Computed values

Formula; Symmetry; Case; Theory; Remark; Result
wurtzite gallium nitride; P6_3mc, hexagonal; iron at the gallium position paired with a vacant nitrogen site (FeGa–VN), charge +2, spin 2, about Cs symmetry, nucleus: Ga with 4 N at 1.92 to 1.95 Å, 3.24 Å from the atom with the most spin; r2SCAN on HSE06 geometries; the sign means little, as η is near 1; quadrupole coupling eQVzz/h of ⁶⁹Ga 6.40 MHz
beta-gallium oxide; -; copper at the gallium position (CuGa), charge 0, spin 1, on the Ga site with 6 O at a mean 2.00 Å, about Cs symmetry, nucleus: Ga with 6 O at 1.94 to 2.08 Å, 3.07 Å from the atom with the most spin, mean of 2 alike; r2SCAN on HSE06 geometries; -; "quadrupole coupling eQVzz/h of ⁶⁹Ga 10.5 MHz; net spin on the atom (in its Voronoi cell) -0.002 electrons"